Formula  Symmetry  Case  Method  Remark  Lattice thermal conductivity at 300 K (with only the defect's mass change) [W/(m K)]
3C-SiC  F-43m  Mg on C's site, charge +4, Mg relaxed off the site, like an interstitial beside a vacancy, no free-carrier scattering, 1e20 defects/cm³  HSE06 (partly with r²SCAN force constants) + T-matrix and Boltzmann transport  the same calculation in r2SCAN missed its lab check on dopants that give free carriers; may not be converged in the phonon mesh; from a small supercell, whose images affect the defect strongly  481